Calculated properties

Within HSE06 on r2SCAN geometries, a Zn atom (neighbours O at 1.88, 1.88, 1.95 and 2.03 Å; nearest metal In at 2.96 Å; 3.88 Å from the defect) at interstitial H (charge +1; as a hydroxyl; nearest metals Zn at 2.4 Å, In at 2.6 Å, In at 2.7 Å, Ga at 2.9 Å and In at 3.4 Å) in amorphous InGaZnO4 of low density (5.53 g/cm³) (remark: such values missed their lab check; a learned potential made the glass; includes a lasting rearrangement of the glass) is found to have a nuclear quadrupole coupling constant C_Q of ⁶⁷Zn of 25.1 MHz and an asymmetry parameter η of the electric field gradient tensor of 0.64.